Cs₂ZrBr₅Cl (space group No. 8) / WC (remark: doubtful: it includes the strain energy of another functional's geometry) / ΔH_mix relative to Cs₂ZrCl₆ (P3̄m1) and Cs₂ZrBr₆ (P3̄m1) 1.512 meV per atom